First-principles data

Calculations on an orthorhombic (Pca2_1) HfO2(001) ferroelectric capacitor with W(110) electrodes at zero bias (8 cation planes thick, bcc W strained to fit the film, abrupt single-domain model, polarization counted from cubic fluorite, with 1/2 O removed and 1/2 N added for each outermost cation at its top interface, polarized away from the top interface) with PBEsol with a finer k-mesh on r2SCAN+rVV10 geometries (remark: not checked against measurements; includes any change in the interface's reconstruction) yield an energy change from the stoichiometric interface (relative to O2 and N2 at 0 K, uncorrected) of 1.88 eV per O replaced.
Calculations on a Ru_Cd center in CdTe (net spin 1 μB at charge +1 and 2 μB at charge 0, in a metastable form at charge 0) with HSE06 + one-dimensional multiphonon theory (remark: from an extrapolated curve; other routes probably dominate; such values missed their lab check badly, and real capture can be far faster) yield a direct multiphonon capture cross-section at 300 K (electron capture at charge +1) of 4.5e-22 cm², a direct multiphonon capture cross-section at 450 K (electron capture at charge +1) of 3.5e-20 cm², a direct multiphonon capture coefficient at 300 K (electron capture at charge +1) of 1.7e-14 cm³/s and an activation energy of the capture cross-section near 300 K (electron capture at charge +1) of 0.32 eV.
With r2SCAN on r2SCAN+rVV10 geometries, we obtain for a C atom (in C5HF6O2, which has no bond to the surface; bonded to O and 2 C; one of 2 alike) of reacted hexafluoroacetylacetone (enol) (split into C5HF6O2 (with no bond to the surface) and H (on N)) on GaN(0001) with 75% NH2 and 25% NH3 on the top-layer Ga sites (coverage 0.95 per nm²) (remark: the slab has an unscreened polarization field; other products may be lower) a Bader charge of C (ground state) of 0.81 e, a Bader charge of C (with the core hole, counting its charge) of -0.27 e and an adsorbate's gain of Bader electrons with the core hole (which overstates the charge transfer) of 0.09.
Calculations on the metal atom (of those within 4 Å) whose 1s level changes most at an O vacancy (charge +2) in amorphous In-Ga-Zn-O (In:Ga:Zn = 2:1:2) with HSE06 on r2SCAN geometries (remark: such values missed their lab check; a learned potential made the glass; some sites include a lasting rearrangement of the glass) yield a size of the quadrupole coupling C_Q of ⁷¹Ga (mean over 4 sites where that is Ga) of 23.6 MHz, a size of the quadrupole coupling C_Q of ⁷¹Ga (lowest of 4 sites where that is Ga) of 18.6 MHz, a size of the quadrupole coupling C_Q of ⁷¹Ga (highest of 4 sites where that is Ga) of 36.4 MHz and a scatter (1σ) of the size of the quadrupole coupling C_Q of ⁷¹Ga (over 4 sites where that is Ga) of 8.6 MHz.
With r2SCAN with HSE06 band edges, we obtain for a Pt_Nb center in ferroelectric LiNbO3 (R3c) (in the growth that favours it most, with chemical potentials relative to the elements of -0.03 eV for Pt and -7.72 eV for Nb) (remark: not checked against measurements) a formation energy with Fermi level at valence band top (charge +4) of -2.28 eV, a formation energy with Fermi level at valence band top (charge +3) of -1.76 eV, a formation energy with Fermi level at valence band top (charge +2) of -1.08 eV, a formation energy with Fermi level at valence band top (charge +1) of 0.33 eV, a formation energy with Fermi level at valence band top (charge 0) of 1.98 eV and a formation energy with Fermi level at valence band top (charge -1) of 3.88 eV.
Calculations on the B_Si–B_Si pair in zircon-type HfSiO4 (charge -1, spin 1/2, about C1 symmetry, nucleus: O with 1 B at 1.45 Å and 2 Hf at 2.13 to 2.23 Å, 2.51 Å from the atom with the most spin) with DD-PBE0 on HSE06 geometries (remark: this charge is never the stable one) yield an isotropic ¹⁷O hyperfine coupling a of -3.04 MHz, an axial ¹⁷O hyperfine coupling b (A∥ = a + 2b) of -6.00 MHz, a quadrupole coupling eQVzz/h of ¹⁷O of -4.07 MHz and a net spin on the atom (in its Voronoi cell) of 0.032 electrons.
With ωB97M-V/SMD//B3LYP-D4, we obtain for the aqueous cleavage of the Si-O bond of Si(CH3)F2-OSiH3 (a cluster model of a low-k organosilicate) by F⁻ (3 further explicit waters, etchant at 1 mol/L, associative path) (remark: this method missed its lab check) an electronic energy of the reactant complex relative to the separated reactants of -33.5 kJ/mol, an electronic energy of the first transition state relative to the separated reactants (Si-F forms) of -37.5 kJ/mol, an electronic energy of the intermediate relative to the separated reactants (adduct) of -61.2 kJ/mol and an electronic energy of the product complex relative to the separated reactants of -49.6 kJ/mol.
Calculations on Si-H bond oxidation by aqueous HO2⁻ (SiGe cluster model SiH(GeH3)(OH)-H) (3 further explicit waters, etchant at 1 mol/L, multistep oxidation) with r2SCAN-D4/SMD//B3LYP-D4 (remark: this method missed its lab check) yield a Gibbs energy of the reactant complex relative to the separated reactants (25 °C) of -16.6 kJ/mol, a Gibbs energy of the first transition state relative to the separated reactants (Si-O forms, 25 °C) of 20.5 kJ/mol, a Gibbs energy of the intermediate relative to the separated reactants (adduct, 25 °C) of -8.5 kJ/mol, a Gibbs energy of the second transition state relative to the separated reactants (H-O forms, Si-H breaks, O-O breaks and H transfer, 25 °C) of 4.2 kJ/mol and a Gibbs energy of the product complex relative to the separated reactants (25 °C) of -448.9 kJ/mol.